Within GGA-PBEsol, Ca4Cd2As2BiSb (Cm) (lattice fixed to that of Ca4Mg2As2BiSb) is found to have a hole mass (harmonic mean over directions) of 0.273 m_e.

HgGaBr4 (P-1) was studied in rev-vdW-DF2, where its hole mass (harmonic mean over directions) equals 1.155 m_e.

pyrite-type GeN2 (uniaxially strained by -3% along [111]) was studied in TASK (remark: doubtful), where its hole mass (harmonic mean over directions) equals 0.480 m_e.

Within r²SCAN+D3(BJ), CH4N2O (P21212) (at 1 GPa) is found to have a hole mass (harmonic mean over directions) of 3.926 m_e.

Within rVV10, chlorothiazide form I (C7H6ClN3O4S2) (remark: doubtful: the cell isn't fully relaxed) is found to have a hole mass (harmonic mean over directions) of 5.509 m_e.

Within TASK, C20H10N2 (P-1) (external pressure of 2 GPa) (remark: doubtful) is found to have a hole mass (harmonic mean over directions) of 2.329 m_e.

Bi4As2Se3 (P-3m1) was studied in GAM, where its hole mass (harmonic mean over directions) equals 0.449 m_e.

AlAsSiS (P3m1) (-1% (0001) biaxial strain) was studied in r²SCAN+D3(BJ), where its hole mass (harmonic mean over directions) equals 0.513 m_e, its median energy of the optical transitions equals 5.230 eV, its energy relative to the unstrained cell equals 2.328 meV/atom and its mean in-plane stress, positive in tension equals -1.661 GPa.

Mg3MoO6 (C2/m) was studied in GGA-PBEsol (remark: doubtful), where its hole mass (harmonic mean over directions) equals 2.831 m_e.

Cd2Zn2TeS3 (Cm) was studied in GGA-PBEsol, where its hole mass (harmonic mean over directions) equals 0.244 m_e.

cinnabar-type HgSe (external pressure of 2 GPa) was studied in r²SCAN+D3(BJ), where its hole mass (harmonic mean over directions) equals 0.905 m_e. In experiments on HgSe (zinc blende, F-43m) at ambient pressure, the hole mass is 0.78 m_e.

Within r²SCAN, BaSrTe2O8 (P-3m1) (remark: doubtful) is found to have a hole mass (harmonic mean over directions) of 6.998 m_e.